Computed values

[r²SCAN+rVV10//rev-vdW-DF2] breakdown of CHNH already adsorbed on ruthenium (10-15) into CH* and NH* (remark: the same calculation in rev-vdW-DF2 missed its lab check): reaction barrier measured from the adsorbed reactant = 0.89 eV